[PBEsol on HSE06 geometries] monoclinic ZrO2, N_i, charge 0, spin 1/2, about C1 symmetry, nucleus: Zr with 7 O at 2.05 to 2.35 Å and 1 N at 2.74 Å, 2.74 Å from the atom with the most spin (remark: this charge is never the stable one): quadrupole coupling eQVzz/h of ⁹¹Zr = -40.6 MHz, net spin on the atom (in its Voronoi cell) = 0.010 electrons